Simulation summary

With ωB97M-V/SMD//B3LYP-D4 with no outer waters, we obtain for [PdCl3(H2O)]⁻ in aqueous solution (square planar, singlet) an IAO partial charge of Pd of 0.74 e, an average intrinsic atomic orbital (IAO) charge per Cl ligand of -0.63 e, a q_IAO(H2O ligand) of 0.15 e and a partial charge on the most positive H atom from intrinsic atomic orbital analysis of 0.435 e.